{"compound": "HfAlC₂", "space_group": "P4/mmm, no. 123", "method": "RPA@r2SCAN", "formation energy [eV per atom]": -0.15}
{"compound": "In₆Te₃SeS₂", "space_group": "P1, no. 1", "method": "HSE06+D3(BJ)", "CBM effective mass [mₑ]": 0.20}
{"compound": "OsGa", "space_group": "Pm-3m, no. 221", "method": "r2SCAN", "volume per atom [Å³ per atom]": 13.7}
{"compound": "V5MoN6", "space_group": "P-62m", "method": "r2SCAN", "volume per atom [Å³ per atom]": 8.8}